Compound; Space group; Case; Theory; Remark; Result
Ca2IrAgC; P4/mmm; Pb substituting for Ag, 1 in 6; HSE06 hybrid DFT; -; N(E) within ~0.4 eV of EF 0.289 states/eV per atom
Ga2Co7Sc3; C2/m, monoclinic; Fe_Co (6-fold site), 1 of 21 replaced; DFT (PBEsol); -; "cell parameter a 8.511 Å; b lattice parameter 4.914 Å; unit-cell parameter c 8.079 Å; avg. dopant–NN distance (6 neighbors) 2.332 Å; ΔV/V (per-atom volumes) 0.102 %"
La4Mg3Ge; P4/mmm, tetragonal; -; HSE06 hybrid DFT; doubtful: it includes the strain energy of another functional's geometry; formation energy from the elements -0.34 eV per atom
MnAuK2Br6; P-1, triclinic; Pb_K, 1 of 6 replaced; r2SCAN meta-GGA; -; "total spin moment ms of the cell 13 μB; largest atomic spin magnetic moment 4.371 μB"
Cu2Sr3Ge3; Cmcm, orthorhombic; Ge_i^0, 32-atom supercell, referenced to the pure elements; r2SCAN meta-GGA; -; defect formation enthalpy ΔHf 0.13 eV
AlB2-type molybdenum diboride; -; Zr_Mo, 12.5% Zr doping; mBEEF; -; N(E) within ~0.4 eV of EF 0.433 states/eV per atom
NiPt5Ge3; Amm2, orthorhombic; -; PET-OMat-S (machine-learned potential); -; K0 166 GPa
ordered Sn0.375Ge0.625; Cm, monoclinic; Al_Sn (site 3 of 3), 1 of 12 replaced; vdW-DF3-opt2; -; N(E) within ~0.4 eV of EF 0.138 states/eV per atom